We ran r²SCAN on NbFe6Al5 [Immm, #71] and found that its mean net atomic charge of Nb from Bader analysis is 0.82 e, its mean net atomic charge of Fe from Bader analysis is -1.34 e and its mean net atomic charge of Al from Bader analysis is 1.44 e. We ran r²SCAN on Cu5AuGe [Cmmm, #65] and found that its unscreened Drude plasma frequency ħω_p is 6.41 eV, its smallest principal Drude plasma energy ħω_p is 5.82 eV, its lowest bulk plasmon energy is 10.78 eV, its negative of the ratio of the real to the imaginary part of the permittivity at 633 nm is 0.88, its absorptance averaged over the solar spectrum in the opaque limit is 28 % and its visible light transmittance of a 10 nm film is 33 %. When LaPtSb [P63/mmc, #194] is calculated with r²SCAN+rVV10, the reflection dip wavelength λ_dip is 520 nm and the dip reflectivity R_dip is 38 %. We ran r²SCAN+rVV10 on BaPa2Se5 [I4/mcm, #140] and found that its DOS(EF) is 0.42 per eV per atom. We ran r²SCAN on LaNb3O9 [C2, #5] and found that its E(VB) − E(VB−1) is 0.00 eV. We ran HSE on Na2AgNiO4 [P2/m, #10] and found that its calculated band-gap energy is 1.6 eV. When CrNb2Te6 [P-1, #2] is calculated with r²SCAN+rVV10, the net spin moment is 0.0 μ_B/atom. We ran r²SCAN on K2AgCl2F2 [Cmce, #64] and found that its 2p orbital population per F atom (occupied states) is 5.7 and its F 2p-band center vs. VBM (occupied states) is -3.38 eV. When LaPt2Zn4 [P42/mnm] is calculated with r²SCAN, the E_f is -0.7 eV atom⁻¹. We ran r²SCAN+rVV10 on Li2C2O2N8·4H2O [P-1, #2] and found that its in-plane electron effective mass is 4.4 mₑ, its me* (DOS) is 5.5 mₑ, its Nc at 300 K is 3.3e+20 cm⁻³, its E_CB2 − E_CB1 is 0.44 eV, its hole mass is 5.1 mₑ and its hole mass mh along the layers is 5.2 mₑ. We ran r²SCAN with spin–orbit coupling on LiMgGaF6 [P42nm, #102] and found that its SOC-induced valence-band spin splitting is 0.00 meV and its spin-splitting energy ΔE (CB) is 0.00 meV. When Hf2NiZn [P4/mmm, #123] is calculated with r²SCAN, the ε2 at 3 eV excluding the intraband (Drude) term is 13 and the ε2 at 5 eV excluding the intraband (Drude) term is 10.